Formula & Space group & System & Theory & Remark & (3+/2+) defect level above the top of the valence band [eV] & (3+/2+) defect level below the bottom of the conduction band [eV] \\
\hline
wurtzite ZnO & P63mc & N on O's site, net spin 2 μB at charge +3 and 1 μB at charge +2 & r2SCAN & one charge is never the lowest (negative U); one charge would lose its carrier to a band; this method missed its lab check & -0.11 & 1.36 \\